Calculated properties

BEEF-vdW gives cadmium at the tantalum position (Cd_Ta) in 6H-Ba4Ta2O9 in #176 (1 in 4) a substitution energy of 11.9 eV. r2SCAN predicts that lead at the indium position (Pb_In) in SrAu2In in #166 (1 in 8) has a cell length a of 4.785 Å, a lattice constant c of 15.40 Å, a ⟨d⟩ from the doped site to its 6 NNs of 2.942 Å and an atomic volume change ΔΩ/Ω0 of 0.282 %. rVV10 gives Hf2TaSnS8 in #156 a density of states within about 0.4 eV of the Fermi energy of 0.220 states/eV per atom. r2SCAN predicts that silver at the nickel position (Ag_Ni) (12-fold site) in Ni5InP in #123 (1 in 20) has a density of states within about 0.4 eV of the Fermi energy of 0.380 states/eV per atom. r2SCAN+SOC predicts that AuAsTe4 in C2/m (remark: doubtful: it includes the strain energy of another functional's geometry) has an enthalpy of formation of 0.0 eV per atom. HSE06+D3(BJ) gives Ta3Te2Se4 in #8 an enthalpy of formation of -0.8 eV per atom. r2SCAN predicts that RhPtAg in #10 has a V/N of 15 Å^3/atom. PBEsol predicts that LiAgMoO4 in I-4 has a V/N of 15 Å^3/atom. r2SCAN predicts that HfZrMnSi2 in #12 has an average distance from Zr to its 8 nearest neighbors of 2.887 Å. r2SCAN predicts that Rb2KCu3P2 in #166 has a harmonic average of the effective mass of holes over crystal directions of 1.163 m_0, an arithmetic mean of the Voigt and Reuss shear moduli of 8.90 GPa, an isotropic Young's modulus in the Voigt–Reuss–Hill (VRH) scheme of 24.10 GPa, a C11 of 42.66 GPa, a C12 of 13.57 GPa and a C13 of 21.79 GPa. HSE06 predicts that Zr2RuGa3 in #194 has a computed electronic band gap of 0.0 eV. WC predicts that a neutral helium interstitial defect (He_i) in SrCuGe in #187 (24-atom cell, from the pure elements) has a defect formation enthalpy ΔHf of 0.9 eV. r2SCAN+D3(BJ) gives bromine at the tellurium position (Br_Te) in a sheet of TaWS3Te (1 in 6) a density of states within about 0.4 eV of the Fermi energy of 0.403 states/eV per atom. r2SCAN0 gives palladium at the indium position (Pd_In) in delafossite copper indium oxide (1 in 7) (remark: doubtful: the run may have ended in a false, metastable or unconverged electronic or spin state) a computed widest gap in the density of states around EF of 1.636 eV, a computed HOMO-LUMO gap of 0.000 eV and a maximum local spin moment of 1.024 μ_B. r2SCAN predicts that La5Ag4Cu in #123 has a density of states within about 0.2 eV of the Fermi energy of 0.881 states/eV per atom. HSE06 gives rock-salt gallium(III) nitride a computed widest gap in the density of states around EF of 1.940 eV and a computed HOMO-LUMO gap of 1.940 eV. In the lab, GaN (wurtzite, P63mc) shows a band gap of 3.39 eV (298 K).